Simulation summary

| Compound | Space group | Functional | Thermal pressure at 300 K (a) [MPa/K] | Thermal pressure at 300 K (b) [MPa/K] | Thermal pressure at 300 K (c) [MPa/K] |
|---|---|---|---|---|---|
| Si₂ON₂ | Cmc2₁, No. 36 | DFT (r2SCAN) | 0.12 | 0.57 | 0.62 |
| HfTi₂N | Cmmm, No. 65 | DFT (r2SCAN) | 2.8 | 3.0 | 2.4 |
| C40 TaSi₂ | - | DFT (r2SCAN) | 3.9 | 3.9 | 4.7 |